Calculations on Ru2MnAl (space group Fm-3m) with r²SCAN+SOC yield a magnetocrystalline anisotropy constant of -0.49 MJ/m³ and a MCA energy of -0.16 meV per magnetic atom.
Calculations on CsTlMnCl4 (space group P21/m, No. 11) with r²SCAN+SOC yield a magnetocrystalline anisotropy constant of 0.0056 MJ/m³ and a MCA energy of 0.0075 meV per magnetic atom.